Crystal  Symmetry  Case  Functional  Remark  Result
Sc6AsP2Sb3  C2/m  -  r²SCAN  -  heat of formation -1.38 eV/atom
CdGa2SiAs4  I-42m  -  PET-OMat-S (machine-learned potential)  -  compression modulus 58 GPa
ZrTa2C3  Immm  neutral Zr vacancy, 30-atom cell, from the pure elements  GGA-PBEsol  -  defect formation energy 5.85 eV
SrNi4Ga2  I4/mcm  (101) surface plane, slab thickness = 5.2 Å  r²SCAN  -  mean nearest-neighbour distance 2.443 angstrom; film thickness measured between the outermost atomic centers 4.429 angstrom; minimum atomic pair distance r_min 2.293 angstrom
NbPt2  Immm  In substituting for Nb, 1 in 9  HSE06  -  electronic density of states near the Fermi level (within about 0.4 eV) 0.451 states/eV per atom
YbIr  Pm-3m  (110) surface, 6.9 Å film  r²SCAN  -  mean nearest-neighbour distance 2.840 angstrom; film thickness measured between the outermost atomic centers 4.933 angstrom; minimum atomic pair distance r_min 2.767 angstrom
CaYIr  -  thin (110)-oriented layer, thickness of about 7 Å, with substitution of the outermost Ca by Sr  GGA-PBEsol  -  mean nearest-neighbour distance 2.812 angstrom; thickness between the outermost atoms 5.666 angstrom; substituent–host NN distance in the slab 3.143 angstrom
HCuOF  P2_1/c  -  r2SCAN+D4  doubtful  computed largest energy gap near the Fermi level 1.867 eV
Ag5Cu3  P4mm  Zn substituting for Cu (site 1 of 3), 1 in 12  r2SCAN+rVV10  -  electronic density of states near the Fermi level (within about 0.4 eV) 0.279 states/eV per atom
V5Sb4  I4/m  (110) surface, 13.8 Å film  PET-OMat-S (machine-learned potential)  -  surface energy 0.50 J/m2
NbPtGe  Pnma  (010) surface plane, slab thickness = 7.9 Å  r²SCAN  -  electronic density of states near the Fermi level (within about 0.2 eV) 0.769 states/eV per atom
Mn2Co3Si  Cmmm  -  GGA-PBEsol  without LO-TO splitting  highest-frequency Γ mode without LO–TO splitting 362 cm^-1
MgYCuP2  P3m1  -  WC  doubtful: the gap is so narrow that the bands may be inverted  hole effective mass mh* harmonically averaged over directions 0.250 m₀
Ga8Te5S3  Pm  -  GW (G0W0 from r2SCAN)  -  computed energy band gap 1.46 eV
CoCu2Al4  -  thin (100)-oriented layer, thickness ≈ 12 Å, indices referred to the ordered cell, Sn substituted for the outermost Al  r²SCAN  -  workfunction 4.20 eV
SrAu2Zn2  I4/mmm  -  GGA-PBEsol  -  heat of formation -0.49 eV/atom
InP  -  substitutional Se on the In site (Se_In), 1/16 substitution  LDA  doubtful  total spin moment ms of the cell 0.484 Bohr magnetons; max. atomic spin moment ms 0.066 Bohr magnetons
BaSr2Zn  P4/mmm  -  GGA-PBEsol  -  lowest zone-centre optic mode frequency (negative when imaginary) 36.62 cm^-1
In3AlN3P  P3m1  (11-20) surface, 3.5 Å film  GGA-PBEsol  -  conduction band minimum below the vacuum level 3.76 eV
ZrMnGe2  P4/nmm  -  GGA-PBEsol  -  volume per atom 16.1 A^3/atom
MnRh3Ga2  P-3m1  (11-20) surface plane, slab thickness = 8.5 Å  HSE06  doubtful: it includes the strain energy of another functional's geometry  surface energy 1.88 J/m2
wolframite-type MgWO4  P2/c  As substituting for O (next to 1 W), 1 in 16  r²SCAN  -  computed gap between the highest occupied and lowest unoccupied levels 0.832 eV
La2W3O12  C2/c  substitutional Bi on the W site (Bi_W) (4-fold site), 1/6 substitution  GGA-PBEsol  -  computed largest energy gap near the Fermi level 1.691 eV; computed gap between the highest occupied and lowest unoccupied levels 0.000 eV
SrS2O6  R3  2D sheet, 4-layer-thick film  SevenNet-0+D3(BJ) (machine-learned potential)  -  cleavage energy 0.11 J/m2
Cr2AgS4  C2/m  (001) surface, 15.8 Å film  HSE12  -  max. atomic spin moment ms 2.928 Bohr magnetons
TaFe4Rh  F-43m  substitutional Ru on the Fe site (Ru_Fe), 1/16 substitution  r²SCAN  doubtful: it includes the strain energy of another functional's geometry  substitutional energy 0.20 eV
Pd4Au3Al  I4/mmm  neutral Pd monovacancy (V_Pd), 32-site supercell  r²SCAN  -  electronic density of states near the Fermi level (within about 0.4 eV) 0.290 states/eV per atom
CaAu4Ag2  I4/mmm  (101) surface plane, slab thickness = 8.5 Å  r²SCAN  -  mean nearest-neighbour distance 2.814 angstrom; film thickness measured between the outermost atomic centers 6.702 angstrom; minimum atomic pair distance r_min 2.740 angstrom
SrPtTeO6  P312  -  r²SCAN  -  volume per atom 14.2 A^3/atom
Zr2O  -  (010) film, about 8 Å thick, with Hf for the outermost Zr  PBEsol+U  -  workfunction 3.97 eV
WC-type HfS  -  (11-20) surface plane, slab thickness = 10.1 Å  LDA  -  electronic density of states near the Fermi level (within about 0.2 eV) 0.782 states/eV per atom
LaAu2In  P6_3/mmc  (10-10) surface plane, slab thickness = 12.5 Å  r2SCAN+D4+SOC  doubtful: it includes the strain energy of another functional's geometry  surface energy 1.27 J/m2